Simulation summary

gaseous WF2Cl4, name: tetrachlorodifluorotungsten by binary-encounter-Bethe (BEB) theory on G0W0 levels//ωB97X-D3(BJ) (remark: not checked against measurements) -> σ_ion (total, electron impact, 12 eV) 0.0620 Å², σ_ion (total, electron impact, 15 eV) 1.96 Å², σ_ion (total, electron impact, 20 eV) 6.41 Å², σ_ion (total, electron impact, 30 eV) 12.8 Å², σ_ion (total, electron impact, 50 eV) 18.3 Å², σ_ion (total, electron impact, 70 eV) 19.6 Å²
gaseous NbO2F, name: fluorodioxoniobium by binary-encounter-Bethe (BEB) theory on G0W0 levels//ωB97X-D3(BJ) (remark: not checked against measurements) -> σ_ion (total, electron impact, 12 eV) 0.0517 Å², σ_ion (total, electron impact, 15 eV) 0.761 Å², σ_ion (total, electron impact, 20 eV) 2.56 Å², σ_ion (total, electron impact, 30 eV) 5.12 Å², σ_ion (total, electron impact, 50 eV) 7.60 Å², σ_ion (total, electron impact, 70 eV) 8.53 Å²
gaseous ZnBr2, name: zinc dibromide by binary-encounter-Bethe (BEB) theory on G0W0 levels//ωB97X-D3(BJ) (remark: not checked against measurements) -> σ_ion (total, electron impact, 12 eV) 0.414 Å², σ_ion (total, electron impact, 15 eV) 2.31 Å², σ_ion (total, electron impact, 20 eV) 5.01 Å², σ_ion (total, electron impact, 30 eV) 8.38 Å², σ_ion (total, electron impact, 50 eV) 10.8 Å², σ_ion (total, electron impact, 70 eV) 11.1 Å²
gaseous IrO2H, name: hydridodioxoiridium by binary-encounter-Bethe (BEB) theory on G0W0 levels//ωB97X-D3(BJ) (remark: not checked against measurements) -> σ_ion (total, electron impact, 12 eV) 0.120 Å², σ_ion (total, electron impact, 15 eV) 0.805 Å², σ_ion (total, electron impact, 20 eV) 2.60 Å², σ_ion (total, electron impact, 30 eV) 5.25 Å², σ_ion (total, electron impact, 50 eV) 7.66 Å², σ_ion (total, electron impact, 70 eV) 8.39 Å²
gaseous AlMe2(OSiH3), name: dimethyl(siloxo)aluminium by binary-encounter-Bethe (BEB) theory on G0W0 levels//ωB97X-D3(BJ) (remark: not checked against measurements) -> σ_ion (total, electron impact, 12 eV) 0.312 Å², σ_ion (total, electron impact, 15 eV) 1.92 Å², σ_ion (total, electron impact, 20 eV) 5.67 Å², σ_ion (total, electron impact, 30 eV) 10.8 Å², σ_ion (total, electron impact, 50 eV) 14.6 Å², σ_ion (total, electron impact, 70 eV) 15.2 Å²
gaseous Mn(OAc)2, name: bis(acetato)manganese by binary-encounter-Bethe (BEB) theory on G0W0 levels//ωB97X-D3(BJ) (remark: not checked against measurements) -> σ_ion (total, electron impact, 12 eV) 0.275 Å², σ_ion (total, electron impact, 15 eV) 1.60 Å², σ_ion (total, electron impact, 20 eV) 5.19 Å², σ_ion (total, electron impact, 30 eV) 11.0 Å², σ_ion (total, electron impact, 50 eV) 16.6 Å², σ_ion (total, electron impact, 70 eV) 18.5 Å²
gaseous WF5(SH), name: pentafluoro(sulfanyl)tungsten by binary-encounter-Bethe (BEB) theory on G0W0 levels//ωB97X-D3(BJ) (remark: not checked against measurements) -> σ_ion (total, electron impact, 12 eV) 0.0969 Å², σ_ion (total, electron impact, 15 eV) 0.654 Å², σ_ion (total, electron impact, 20 eV) 2.77 Å², σ_ion (total, electron impact, 30 eV) 6.99 Å², σ_ion (total, electron impact, 50 eV) 11.2 Å², σ_ion (total, electron impact, 70 eV) 12.8 Å²
gaseous CMe4, name: neopentane by binary-encounter-Bethe (BEB) theory on G0W0 levels//ωB97X-D3(BJ) (remark: not checked against measurements) -> σ_ion (total, electron impact, 12 eV) 0.107 Å², σ_ion (total, electron impact, 15 eV) 1.43 Å², σ_ion (total, electron impact, 20 eV) 4.92 Å², σ_ion (total, electron impact, 30 eV) 10.0 Å², σ_ion (total, electron impact, 50 eV) 14.1 Å², σ_ion (total, electron impact, 70 eV) 15.0 Å²